Calculated properties

r2SCAN, for the best-conducting or the mean polarisation run on antifluorite Rh2As finished: energy of the lowest plasmon for the best-conducting or the mean polarisation = 12.80 eV
PBEsol+U+V run on NiSnS2Br2 in R-3m, element: Ni finished: mean U by linear response = 6.30 eV, mean V to the ligands by linear response = 0.13 eV, d share of the valence-band top by PBEsol+U+V = 2 %